Computed values

With HSE06 hybrid DFT, we obtain for LuOs3B2 (P6/mmm, No. 191) (r2SCAN structure) a product ρλ of resistivity and mean free path (constant mean free path, along a) of 13.8 ×10⁻¹⁶ Ω m², a product ρλ of resistivity and mean free path (constant mean free path, along c) of 9.33 ×10⁻¹⁶ Ω m² and a product ρλ of resistivity and mean free path (constant mean free path, from the conductivity's mean over directions) of 11.9 ×10⁻¹⁶ Ω m².